Simulation summary

tetragonal Nb₃V₃Al₂ [I4mm, tetragonal] / DFT-PBEsol / bulk modulus K 163 GPa
tetragonal BaMn₂PAs [I4mm, tetragonal] / SevenNet-0 (machine-learned potential) / bulk modulus K 58 GPa
rhombohedral KNa₂Cu₃P₂ [R-3m, rhombohedral] / DFT-PBEsol / bulk modulus K 39 GPa
tetragonal ordered CdS₀.₂Se₀.₈ [I4/mmm, tetragonal] / MACE-MPA-0 (machine-learned potential) / bulk modulus K 58 GPa
tetragonal MgTeO₄ [I-4, tetragonal] / DFT-PBEsol / bulk modulus K 10 GPa
Lu2Si2O7 [Fd-3m] / DFT-PBEsol / bulk modulus K 245 GPa
Na2LiO9 [Imm2] / DFT-PBEsol / bulk modulus K 31 GPa
rhombohedral Al₃GaSb₃P [R3m, rhombohedral] / DFT-PBEsol / bulk modulus K 59 GPa
CrVO4-type gallium phosphate / PET-OMAD-S (machine-learned potential) / bulk modulus K 109 GPa
Cd3HgZn3Te7 [R3m] / Stillinger-Weber (force field) / bulk modulus K 48 GPa
CaAsH [P21/m] / PBEsol+SOC / bulk modulus K 42 GPa
tetragonal ZrTiCo₂Cu₂In₂ [P-4m2, tetragonal] / MACE-MPA-0 (machine-learned potential) / bulk modulus K 139 GPa
orthorhombic Eu₂Co₄AsP₃ [Amm2, orthorhombic] / PET-OMat-S (machine-learned potential) (remark: doubtful: it relaxed to a cell whose proportions differ from the given one's by over 8%) / bulk modulus K 65 GPa
cubic Y₃ScAg₄ [Im-3m, cubic] / DFT-PBEsol / bulk modulus K 79 GPa
orthorhombic Ag₂SiSe₂Te [Cmc2₁, orthorhombic] / PET-OMat-S (machine-learned potential) / bulk modulus K 43 GPa
B5N2P2As [Imm2] / DFT-PBEsol / bulk modulus K 210 GPa
orthorhombic tantalum monohydride (TaH) [Cccm, orthorhombic] / DFT-PBEsol / bulk modulus K 219 GPa
orthorhombic Na₄Au₂PBi [Amm2, orthorhombic] / HISS / bulk modulus K 29 GPa
cubic CaTiIrIn [F-43m, cubic] / PET-OMat-S (machine-learned potential) / bulk modulus K 110 GPa
Pt2Ni2AgIrAl6 [I4mm] / DFT-HSE06 / bulk modulus K 179 GPa
BaMgAuGa2 [Imm2] / PET-OMat-S (machine-learned potential) / bulk modulus K 46 GPa
cubic YScAg₂ [Fm-3m, cubic] / PET-OMat-S (machine-learned potential) / bulk modulus K 67 GPa
WRuNi2 [I-4m2] / HISS / bulk modulus K 315 GPa
orthorhombic magnesium ditelluride (MgTe₂) [Pnnm, orthorhombic] / DFT-PBEsol / bulk modulus K 41 GPa
tetragonal AgCuHgSnS₄ [I-4, tetragonal] / DFT-PBEsol / bulk modulus K 68 GPa
orthorhombic Mo₂Co₅Pt [Amm2, orthorhombic] / EAM (force field) (remark: doubtful: it relaxed to a cell whose proportions differ from the given one's by over 8%) / bulk modulus K 167 GPa
orthorhombic CsRbLi₄BiSb [Pmm2, orthorhombic] / SevenNet-l3i5+D3(BJ) (machine-learned potential) (remark: doubtful: it relaxed to a cell whose proportions differ from the given one's by over 8%) / bulk modulus K 18 GPa
rhombohedral Rb₂K₂BeAs₂ [R-3m, rhombohedral] / HISS / bulk modulus K 16 GPa
SrPtSe6 [P-1] / DFT-PBEsol / bulk modulus K 25 GPa
hexagonal KNbTe₂ [P6₃/mmc, hexagonal] / PET-OMat-S+D3(BJ) (machine-learned potential) / bulk modulus K 51 GPa
LiZnP [F-43m] / DFT-PBEsol / bulk modulus K 70 GPa
Cs2SrPb2Se2S2 [C2/m] / PET-MAD-S 1.6+D3(BJ) (machine-learned potential) / bulk modulus K 21 GPa